HSE06 hybrid DFT gives substitutional Br on the P site (Br(P)) in gallium phosphide a zero-phonon line (ZPL) for hole capture at q = +1 of 1.64 eV, a structural relaxation energy after a defect of charge +1 captures a hole of 0.08 eV, a peak photon energy emitted if hole capture by the +1 charge state is radiative of 1.56 eV and a PL band width W(300 K) for hole capture by the +1 state of 0.15 eV. r2SCAN+rVV10 gives AlEt3 adsorbed on bare β-Si3N4(0001) (coverage 0.67 per nm², reacted: split into Al (on N) and 3 × C2H5 (on Si), 3 Al-C bonds opened) (remark: not checked against measurements; counts from the monomer, though the vapour can be largely dimers; the surface is metastable, as it has a lower form; other products may be lower) an energy of reactive adsorption from the gas phase, negative for exothermic adsorption of -8.29 eV. DD-PBE0 on HSE06 geometries gives a Nb–vacancy defect pair (Nb(Zr)–v(O)) in monoclinic zirconia (charge -2, spin 1/2, on the O site with 4 Zr at a mean 2.21 Å, about C1 symmetry, nucleus: O with 2 Zr at 2.02 to 2.04 Å and 1 Nb at 2.07 Å, 2.07 Å from the atom with the most spin) (remark: the sign means little, as η is near 1) a CQ(¹⁷O) of 0.84 MHz. HSE06 hybrid DFT predicts that substitutional Sc on the Hf site (Sc(Hf)) in HZO (P-1) (ordered phase of the alloy) has a nearest-neighbor Sc-O distance (charge state +1) of 2.06 Å, an off-centre displacement of the Sc atom at charge +1 of 0.20 Å, a nearest-neighbor Sc-O distance (charge state -1) of 2.06 Å and an off-centre displacement of the Sc atom at charge -1 of 0.03 Å. PBEsol on HSE06 geometries gives the Be–vacancy pair (Be(C)–v(C)) in cubic diamond (carbon) (spin-1/2 center with charge -3, near-Cs symmetry) (remark: not a gapped ground state in this method) a summed spin population Σρ(Be) of 0.01 electrons and a summed spin population Σρ(C) of 0.99 electrons. PBEsol on r2SCAN geometries predicts that an Au atom occupying an Ni site in amorphous Ni55W45 (sample mean, one value per site) (remark: not checked against measurements; a learned potential made the glass) has a substitution energy relative to bulk Au and bulk Ni of 1.11 eV. HSE06 (partly with r2SCAN force constants) + T-matrix and Boltzmann transport predicts that substitutional K on the In site (K(In)) in indium phosphide (charge state -2, off-center K, free-carrier scattering neglected, defect concentration 1×10²⁰ cm⁻³) (remark: the same calculation in r2SCAN missed its lab check on dopants that give free carriers; the defect's scattering is probably a little low) has a lattice thermal conductivity reduction at 300 K of 75 % and a 1/κ_defective − 1/κ_pristine at 300 K of 41 m K/kW. r2SCAN+rVV10 on rev-vdW-DF2 geometries predicts that an ordered monolayer of the amine C10H6F17N (R-NH2 → RNH2*, R = 1H,1H,2H,2H-perfluorodecyl) on bare β-Ga2O3(010) (remark: not checked against measurements; the uncoated surface has a lower, rebuilt form; a small difference, which magnifies errors) has an incremental reaction energy per added molecule (1.46 → 2.91 nm⁻², negative if exothermic) of -2.4 eV. ωB97M-V//ωB97X-D3(BJ) gives gaseous Re((CH3)3CNH)F5 a GS spin multiplicity of 2. HSE06 on r2SCAN geometries gives an O atom (bonded to 3 In and 1 Ga at 1.99 to 2.16 Å) in amorphous In-Ga oxide (In:Ga = 1:2) (defect-free, quenched sample 6) (remark: such values missed their lab check; a learned potential made the glass) an oxygen-17 quadrupolar coupling C_Q of 2.79 MHz. rev-vdW-DF2 predicts that gaseous Y2(OtBu)2(C5H5)4 in the saturated vapor over solid Y2(OtBu)2(C5H5)4 (molecular solid in P21/c, primitive cell of 2 formula units, assumed to pack like the corresponding erbium compound) (remark: this method missed its lab check on differences between like compounds; melting and decomposition are ignored; this method overstates metal-organics' vapor pressures, on average over tenfold; a very soft mode may overstate the entropy and pressure; this functional's sublimation energies depend on the pseudopotentials) has a vapor mole fraction yi at P_sat = 1 Torr of 0.017. r2SCAN+rVV10 gives the 6-cation-layer CeO2(100) slab (fluorite, Fm-3m) in vacuum (lattice relaxed parallel to the surface, original as-cut areas, both faces bare) (remark: not checked against measurements) a layer-averaged cation Bader charge (cation layer 1 from the surface, mean of top and bottom) of 2.33 e, a layer-averaged cation Bader charge (cation layer 2 from the surface, mean of top and bottom) of 2.38 e and a layer-averaged cation Bader charge (cation layer 3 from the surface, mean of top and bottom) of 2.38 e.